Compound, Theory, Remark, Formation energy referenced to solid Ru and gas-phase CH₄ and H₂ [eV]
adsorbed Ru(CH₃CH) on Ru(0001), rev-vdW-DF2, this method missed its lab check, 2.44